[r2SCAN meta-GGA] Sc8NSe4S3 in #166: imaginary dielectric function ε_2 (interband only) at 0.5 eV = 55, imaginary dielectric function ε_2 (interband only) at 0.75 eV = 26, imaginary dielectric function ε_2 (interband only) at 1 eV = 22, imaginary dielectric function ε_2 (interband only) at 1.25 eV = 16, imaginary dielectric function ε_2 (interband only) at 1.5 eV = 13, imaginary dielectric function ε_2 (interband only) at 2 eV = 7.0
[r2SCAN meta-GGA] PrNi2 in Fd-3m: second-order elastic constant C11 = 159 GPa, second-order elastic constant C12 = 95.0 GPa, second-order elastic constant C44 = 42.6 GPa
[r2SCAN+rVV10] BaCmCl5 in #15: onset of opposite-spin states below the top of the valence band = 0.22 eV, absolute difference between majority- and minority-spin CBM energies = 0.77 eV
[r2SCAN meta-GGA] Sc3Cu4Zn2 in #12: imaginary dielectric function ε_2 (interband only) at 0.5 eV = 117, imaginary dielectric function ε_2 (interband only) at 0.75 eV = 73, imaginary dielectric function ε_2 (interband only) at 1 eV = 38, imaginary dielectric function ε_2 (interband only) at 1.25 eV = 28, imaginary dielectric function ε_2 (interband only) at 1.5 eV = 21, imaginary dielectric function ε_2 (interband only) at 2 eV = 11
[r2SCAN meta-GGA] NaNiMnTe3 in #11: total DOS at the Fermi energy calculated with SOC = 0.43 per eV per atom
[r2SCAN meta-GGA] YCuAuSi2 in I-4m2: bare intraband plasma frequency ħω_p = 4.67 eV, smallest principal value of unscreened ħω_p = 4.35 eV, lowest volume plasmon energy E_p = 16.18 eV, onset of interband transitions = 0.49 eV, solar absorptance at zero transmittance = 46 %, fraction of daylight transmitted by a 10-nm-thick film = 30 %
[r2SCAN meta-GGA] Pd3Zn5 in Fmmm: imaginary dielectric function ε_2 (interband only) at 3 eV = 9.3, imaginary dielectric function ε_2 (interband only) at 5 eV = 6.9
[r2SCAN meta-GGA] ScHfNi2 in #38: mean Bader atomic volume of scandium = 10.9 Å³, mean Bader atomic volume of hafnium = 15.4 Å³, mean Bader atomic volume of nickel = 19.0 Å³